Calculated properties

C14 Mg₂Lu [P6₃/mmc] was studied in DFT-r2SCAN, where its magnetic moment equals 0.00 μB per atom.

Within r2SCAN+rVV10, RhPr₃Te₄ [Cc] (elements: metals) (remark: another defect is cheaper) is found to have an energy of the cheapest swap of two unlike atoms of 5.35 eV.

Sr₂TeBr₂ [R3̄m] was studied in r2SCAN+rVV10, where its density equals 4.16 g/cm³ and its cohesive energy equals 4.08 eV/atom.

Zr₅Hf₄ [P6₃/mmc] was studied in DFT-PBEsol, where its volume equals 22.1 Å³ per atom.

Within DFT-r2SCAN, ZrTaVIr3Sn2Bi [Cm] is found to have a volume of 20.2 Å³ per atom.

AuRbO₂ [Cmcm] (gap: G0W0) was studied in G0W0 from r2SCAN, where its calculated least direct gap by G0W0, before the exciton equals 4.55 eV.

Within DFT-r2SCAN, RaWS4 [I41/acd] is found to have a formation energy of -1.26 eV per atom.

Within DFT-r2SCAN, the point defect Hᵢ in Nb₇Ti₃B₂₀ [Pmmm] is found to have a binding energy of one added H atom of -2.20 eV, a volume that one added H atom takes up of 2.6 Å³ and a change of the cell's net moment with one H atom added of 0.00 μB.